Calculated properties

monoclinic Ni$_4$Au$_2$Si$_7$(001) surface (C2/m), 14.9 Å thick film by LDA → work function Φ 4.90 eV
tetragonal TiFe$_2$In(110) surface (P4/mmm), 6.4 Å thick film by PBEsol (remark: doubtful) → work function Φ 4.58 eV